[r2SCAN+rVV10 shifted to the HSE06 gap] Ba2US6 (space group #137): static index of refraction (electronic only) = 2.38, ion-clamped dielectric constant = 5.67, n(589 nm) = 2.65, double refraction at long wavelengths = 0.162, birefringence at 589 nm = 0.392, photon energy at which the direct absorption coefficient reaches 1 μm⁻¹ = 2.10 eV
[r²SCAN] ordered Mg0.5Zn0.5Al3 (space group #38): ε′(633 nm) = -40, imaginary dielectric function ε2(633 nm) = 34
[r²SCAN] CaFeCoAs2 (space group I-4m2): density of states at the Fermi energy = 0.49 per eV per atom
[r²SCAN] PbCl2-type ThS2 (space group #62): shear modulus = 37.0 GPa, modulus of elasticity in tension = 98.4 GPa, Poisson ratio = 0.33, ρ_calc = 7.24 g/cm3, bulk modulus −V(∂P/∂V) = 95.5 GPa, universal anisotropy factor AU = 0.44 [measured: density = 7.3 g/cm³ (pycnometry), bulk modulus = 195 GPa]
[HSE06] Ag2Sc2SnS6 (space group #12): calculated minimum direct band gap = 1.76 eV, calculated Eg^SOC = 1.53 eV, calculated spin-orbit-corrected direct band-gap energy = 1.75 eV
[r2SCAN+rVV10] FrAmS2 (space group R-3m): intraband plasma frequency = 1.25 eV, root mean square (RMS) electron velocity on the Fermi surface = 1.71 ×10⁵ m/s, λ × ρ0 = 63.5 ×10⁻¹⁶ Ω m², minimum plasma frequency = 0.36 eV, plasma frequency along the direction where it is highest = 1.51 eV, resistivity–mean free path product along the best axis = 44.9 ×10⁻¹⁶ Ω m²
[HSE06] CaRhIO6 (space group #163): calculated Eg = 3.44 eV
[r²SCAN] Mo3FeNiN (space group P213): magnetization M = 0.47 μB per atom
[r²SCAN] SrSnS2F (space group #129): reflectance trough wavelength = 520 nm, dip reflectance = 14 %
[r²SCAN] Dy2O2(CN2) (space group #164): mean Bader basin volume V_Bader of Dy = 13.8 Å^3, mean Bader basin volume V_Bader of C = 7.5 Å^3, mean Bader basin volume V_Bader of O = 13.3 Å^3, mean Bader basin volume V_Bader of N = 17.6 Å^3
[r²SCAN] Th3Sb2N2 (space group C2/m): 6d orbital population per Th atom (occupied states) = 2.0, occupied Th 6d band center relative to the valence band maximum = -3.10 eV, 5f orbital population per Th atom (occupied states) = 0.6, occupied Th 5f band center relative to the valence band maximum = -2.18 eV, 5s orbital population per Sb atom (occupied states) = 1.5, occupied Sb 5s band center relative to the valence band maximum = -8.84 eV
[r²SCAN] MnCu3 (space group #139): bulk modulus = 135 GPa
[r²SCAN] ErCdNpO6 (space group #102) (remark: 4f levels left out): energy above the convex hull = 61 meV/atom, ρ_calc = 7.96 g/cm3
[r²SCAN] Nb2NiRh (space group #123): imaginary dielectric function ε2 (interband only) at 0.5 eV = 65, imaginary dielectric function ε2 (interband only) at 0.75 eV = 40, imaginary dielectric function ε2 (interband only) at 1 eV = 41, imaginary dielectric function ε2 (interband only) at 1.25 eV = 41, imaginary dielectric function ε2 (interband only) at 1.5 eV = 42, imaginary dielectric function ε2 (interband only) at 2 eV = 31
[r2SCAN+rVV10] Tl2ThAs2O6 (space group #12): calculated spin-orbit-corrected direct band-gap energy = 2.75 eV
[r²SCAN] Y2CuSn2 (space group #12): volume = 23.8 A^3/atom
[r²SCAN] Sr2Cu16Zn (space group R3m): intraband plasma frequency = 4.38 eV, root mean square (RMS) electron velocity on the Fermi surface = 5.94 ×10⁵ m/s, λ × ρ0 = 16.5 ×10⁻¹⁶ Ω m², minimum plasma frequency = 4.09 eV, plasma frequency along the direction where it is highest = 4.91 eV, resistivity–mean free path product along the best axis = 14.1 ×10⁻¹⁶ Ω m²
[r²SCAN] Fe2Pd4Pt3 (space group C2/m): 3d orbital population per Fe atom (occupied states) = 6.4, centre of gravity of the occupied Fe 3d states with respect to the Fermi energy = -3.83 eV, 4d orbital population per Pd atom (occupied states) = 9.3, centre of gravity of the occupied Pd 4d states with respect to the Fermi energy = -3.02 eV, 5d orbital population per Pt atom (occupied states) = 9.0, centre of gravity of the occupied Pt 5d states with respect to the Fermi energy = -3.26 eV
[r²SCAN] Ti4InAsN2 (space group P-6m2): intraband plasma frequency = 2.82 eV, root mean square (RMS) electron velocity on the Fermi surface = 2.98 ×10⁵ m/s, λ × ρ0 = 21.5 ×10⁻¹⁶ Ω m², minimum plasma frequency = 2.76 eV, plasma frequency along the direction where it is highest = 2.84 eV, resistivity–mean free path product along the best axis = 19.9 ×10⁻¹⁶ Ω m²
[r²SCAN] NiCo5Te8 (space group #216): average QTAIM charge of Ni = 0.03 e, average QTAIM charge of Co = 0.17 e, average QTAIM charge of Te = -0.11 e
[r²SCAN] AgCrZrS4 (space group P2/m): average electron effective mass = 0.68 m_0
[r²SCAN] Ti3TaIr12 (space group #123): bare intraband plasma frequency ħω_p = 5.52 eV, smallest principal Drude plasma energy ħω_p = 5.27 eV, solar absorptance at zero transmittance = 39 %, light transmittance τv of a 10 nm layer = 9 %, width of the energy range where the principal components of Re ε differ in sign = 0.00 eV, average imaginary part of the interband relative permittivity (800–2500 nm) = 30
[HSE06] Ba10Sb4O3 (space group #139): calculated Eg = 0.00 eV
[r²SCAN] Sr6Ga2N (space group P21/c): unsigned quadrupole coupling constant (QCC) of N = 0.233 MHz, highest nuclear quadrupole resonance frequency of nitrogen = 0.227 MHz
[r²SCAN] WIr2Zn (space group #123): shear modulus = 144 GPa, modulus of elasticity in tension = 367 GPa, Poisson ratio = 0.27, ρ_calc = 18.4 g/cm3, bulk modulus −V(∂P/∂V) = 269 GPa, universal anisotropy factor AU = 0.43
[r2SCAN+rVV10] GeAs2Se4 (space group R-3m): second-order elastic constant C11 = 117 GPa, second-order elastic constant C12 = 31.6 GPa, second-order elastic constant C13 = 22.8 GPa, second-order elastic constant C33 = 47.5 GPa, second-order elastic constant C44 = 25.0 GPa, second-order elastic constant C14 = 10.3 GPa
[r2SCAN+rVV10] BaGeP2 (space group #122): in-plane (ab) hole effective mass = 0.64 m_0, hole mass parallel to the c-axis = 0.27 m_0
[r2SCAN+rVV10] Na2SiSe4 (space group #12): average electron effective mass = 0.60 m_0
[r²SCAN] Sc6Os7Al16 (space group #225): ε′(633 nm) = -1.3, imaginary dielectric function ε2(633 nm) = 16
[r²SCAN] ordered Cs0.5K1.5CdSn (space group #6): 5s orbital population per Sn atom (occupied states) = 1.7, occupied Sn 5s band center relative to the valence band maximum = -6.31 eV, 5p orbital population per Sn atom (occupied states) = 3.9, occupied Sn 5p band center relative to the valence band maximum = -1.02 eV
[r²SCAN] Ag10In3 (space group #176): mean Bader basin volume V_Bader of Ag = 18.2 Å^3, mean Bader basin volume V_Bader of In = 18.4 Å^3
[r²SCAN] Ra2Pb3O8 (space group C2/m): calculated minimum direct band gap = 1.66 eV, calculated Eg^SOC = 1.33 eV